Calculated properties

According to DFT-PBEsol, Ta2MoCN2 in Amm2 has an average DOS within approximately ±0.4 eV of the Fermi level of 0.192 states/eV per atom.
At the DFT-r2SCAN level, the (11-20) surface of LaCoO3 in R-3c (8.1 Å film) shows an electron affinity of 4.94 eV.